Computed values

Task: estimate the GGA-PBEsol result for Pd1 Ru1 (space group P4/mmm).
Answer: density of states within about 0.2 eV of the Fermi level 1.477 states/eV per atom, mean Fermi velocity 4.110 10⁵ m/s, shear modulus (Hill average) 127.6 GPa, Young's modulus (Hill average) 331.0 GPa, elastic constant C11 432.2 GPa and elastic constant C12 182.8 GPa

Q: What does rVV10 give for MoZr2Se6 (space group C2/m) (remark: not the ground state)?
A: The density of states within about 0.2 eV of the Fermi level is 0.477 states/eV per atom, the spin polarisation near the Fermi level is 25.44 % and the largest spin moment on one atom is 0.955 μB.

Q: What does r²SCAN give for fcc copper?
A: The density of states within about 0.2 eV of the Fermi level is 0.276 states/eV per atom and the mean Fermi velocity is 11.78 10⁵ m/s.

Task: estimate the rVV10 result for Al1 Cu1 (space group R-3m).
Answer: density of states within about 0.2 eV of the Fermi level 0.317 states/eV per atom

Q: What does r²SCAN+rVV10 give for Nb1 O6 Sr2 Ti1 (space group P4/mmm)?
A: The density of states within about 0.2 eV of the Fermi level is 0.198 states/eV per atom.

Q: What does LDA (VWN) give for Ga1 Ge2 Sb1 Te5 (space group P3m1)?
A: The density of states within about 0.2 eV of the Fermi level is 0.302 states/eV per atom.

Q: What does LAK give for Mg2CdZnSe4 (space group P4/mmm) (remark: doubtful)?
A: The density of states within about 0.2 eV of the Fermi level is 0.043 states/eV per atom.

Task: estimate the GGA-PBE result for Ga1 N2 Sn1 (space group R-3m) (under 7.5 GPa pressure).
Answer: density of states within about 0.2 eV of the Fermi level 0.221 states/eV per atom and mean Fermi velocity 8.452 10⁵ m/s

Q: What does r²SCAN give for Al2 Co1 Cu1 (space group P4/mmm) (ε_[100] = +1.5%, uniaxial)?
A: The density of states within about 0.2 eV of the Fermi level is 0.288 states/eV per atom, the mean Fermi velocity is 7.385 10⁵ m/s, the spin polarisation near the Fermi level is -6.88 % and the largest spin moment on one atom is 0.806 μB.

Q: What does GGA-PBEsol give for Au1 Cd1 Ge8 (space group Cmmm) (remark: doubtful)?
A: The density of states within about 0.2 eV of the Fermi level is 0.357 states/eV per atom.

Task: estimate the GGA-PBEsol result for Ga2 La1 (space group P6/mmm).
Answer: density of states within about 0.2 eV of the Fermi level 0.552 states/eV per atom and mean Fermi velocity 4.572 10⁵ m/s

Task: estimate the GGA-PBEsol result for C5 Si3 W2 (space group I-4m2) (remark: doubtful: the average over energy may be far from the value at the Fermi level itself, and can even change the other way).
Answer: density of states within about 0.2 eV of the Fermi level 0.328 states/eV per atom

Q: What does GGA-PBE give for rock-salt lanthanum arsenide (space group Fm-3m) ((001) in-plane biaxial strain of -1.2%) (remark: doubtful)?
A: The density of states within about 0.2 eV of the Fermi level is 0.098 states/eV per atom.

Q: What does revTPSS give for Pt1 Zn1 (space group P6<sub>3</sub>/mmc) (remark: doubtful)?
A: The density of states within about 0.2 eV of the Fermi level is 0.278 states/eV per atom.

Task: estimate the LDA result for As1 F1 Pb2 (space group Pmmn) (remark: doubtful).
Answer: density of states within about 0.2 eV of the Fermi level 0.112 states/eV per atom

Task: estimate the LDA result for NiAs-type RhBi.
Answer: density of states within about 0.2 eV of the Fermi level 0.576 states/eV per atom and mean Fermi velocity 7.004 10⁵ m/s

Q: What does r²SCAN give for NbP (space group F-43m)?
A: The density of states within about 0.2 eV of the Fermi level is 1.053 states/eV per atom, the mean Fermi velocity is 3.100 10⁵ m/s and the energy relative to the I41md structure is 934.3 meV/atom.

Q: What does optB88-vdW give for Al1 Br2 Pb2 Pd3 (space group Imm2) (remark: doubtful: the k-mesh, or the interpolation on it, may be too coarse)?
A: The density of states within about 0.2 eV of the Fermi level is 0.360 states/eV per atom.

Q: What does r²SCAN give for Ge1 Si1 W1 (space group Cmmm) ((001) biaxial strain, ε<sub>∥</sub> = +2.4%, ε<sub>⊥</sub> = 0)?
A: The density of states within about 0.2 eV of the Fermi level is 0.183 states/eV per atom.

Q: What does GGA-PBEsol give for HfIrSi2 (space group Pmma)?
A: The density of states within about 0.2 eV of the Fermi level is 0.548 states/eV per atom.

Task: estimate the GGA-PBEsol result for SrCuHfO4 (space group I4mm) (at 2.5 GPa).
Answer: density of states within about 0.2 eV of the Fermi level 0.093 states/eV per atom

Q: What does GGA-PBEsol give for Au5 Rb1 (space group P6/mmm) (constrained to the KAu<sub>5</sub> lattice)?
A: The density of states within about 0.2 eV of the Fermi level is 0.209 states/eV per atom.

Q: What does LDA give for Nb2Mo4IrPt (space group Pm) (+1.6% uniaxial strain along [010], other dimensions held)?
A: The density of states within about 0.2 eV of the Fermi level is 1.151 states/eV per atom, the energy relative to the unstrained cell is 6.238 meV/atom and the uniaxial stress, positive in tension is 7.887 GPa.

Task: estimate the LDA result for fcc Ir (space group Fm-3m).
Answer: density of states within about 0.2 eV of the Fermi level 0.938 states/eV per atom and mean Fermi velocity 7.786 10⁵ m/s

Q: What does GGA-PBEsol give for Hf2TiCN2 (space group Imm2)?
A: The density of states within about 0.2 eV of the Fermi level is 0.314 states/eV per atom.

Q: What does GGA-PBEsol give for Al1 C1 Cr1 Ta1 (space group P-3m1) (under 20 GPa pressure)?
A: The density of states within about 0.2 eV of the Fermi level is 0.375 states/eV per atom.

Q: What does BLYP give for Ag2 F1 Te2 Y1 (space group Cmmm)?
A: The density of states within about 0.2 eV of the Fermi level is 0.205 states/eV per atom.

Q: What does r²SCAN+rVV10 give for zirconium ditelluride (ZrTe<sub>2</sub>) (space group P-3m1)?
A: The density of states within about 0.2 eV of the Fermi level is 0.209 states/eV per atom and the mean Fermi velocity is 3.978 10⁵ m/s.

Task: estimate the PW91 result for TaNbCN (space group P3m1) (-1.2% biaxial strain in the (0001) plane).
Answer: density of states within about 0.2 eV of the Fermi level 0.583 states/eV per atom

Q: What does GGA-PBEsol give for LuCoGa5 (space group P4/mmm) (-3% uniaxial strain along [001])?
A: The density of states within about 0.2 eV of the Fermi level is 0.313 states/eV per atom.

Task: estimate the GGA-PBEsol result for Br2 Cu1 H1 Na1 (space group Pmmm) (under 5 GPa pressure).
Answer: density of states within about 0.2 eV of the Fermi level 0.270 states/eV per atom

Q: What does PBE+SOC give for Ge1 Si3 Ti2 V2 (space group Pm)?
A: The density of states within about 0.2 eV of the Fermi level is 0.717 states/eV per atom.